According to r2SCAN meta-GGA, LaPtPb2Si in I4mm (-2.4% uniaxial strain along [110]) has an a-axis lattice constant of 4.746 Å, a length of lattice vector c of 10.91 Å, a mass per unit volume of 10.50 g cm⁻³, an average nearest-neighbour interatomic distance of 2.711 Å, a d_min(Pb–first shell) of 2.798 Å and a largest Pb–ligand distance in the first coordination shell of 2.921 Å.